DFT results

formula	space group	system	theory	result
NbScS4	#10	two-dimensional (2D) nanosheet, 1 layer	PBE+D3(BJ)	work function 6.07 eV
MoHfN2	#187	-	DFT-PBEsol	lattice constant a 2.975 Å; lattice constant c 5.515 Å; density 11.88 g/cm³; mean distance to the nearest neighbour 2.180 Å; shortest distance between two atoms 2.156 Å
IrGe	-	(001)-oriented slab, about 9 Å thick	DFT (LDA)	work function 4.85 eV
alpha-PbO2-type SnO2	Pbcn	(001) surface, 7.9 Å film	DFT-PBE	mean distance to the nearest neighbour 2.042 Å; distance between the film's outermost nuclei 7.202 Å; shortest distance between two atoms 1.996 Å
GaAgNBr (11-20) surface	#160	6.6 Å film	DFT-r2SCAN	surface energy 0.45 J/m2
Y	-	(0001) film, about 11 Å thick, with Hf for the outermost Y	DFT-PBEsol	calculated band gap 0.00 eV
CrTaO4	I41md	(110) surface, 4.6 Å film	DFT-HSE06	ionization potential 7.84 eV
Ga2Li3 (0001) surface	#166	9.2 Å film	DFT-PBE	surface energy 1.64 J/m2